At the rev-vdW-DF2 level, the reaction AlCl3* → AlCl2* + Cl* on Al-terminated θ-CuAl2(001) precovered with 2.2 dmap per nm² (1.83 nm² cell, dmap: 1-dimethylamino-2-propoxide) (remark: the layer rearranges into a higher form than its reference, and a lower one may exist) shows a breaking Al-Cl bond distance at the TS of 3.47 angstrom, an absolute value of the transition-state imaginary frequency, frozen slab of 47 cm-1, a Q_ads^TS (Bader, net) of -1.69 e and a zero-point energy correction to the forward activation energy of -0.01 eV.

At the rev-vdW-DF2 level, *AlClF → *AlF + *Cl on the Al/Ru-terminated RuAl(110) facet shows a breaking Al-Cl bond distance at the TS of 2.61 angstrom, an absolute value of the transition-state imaginary frequency, frozen slab of 70 cm-1, a Q_ads^TS (Bader, net) of 0.33 e and a zero-point energy correction to the forward activation energy of -0.01 eV.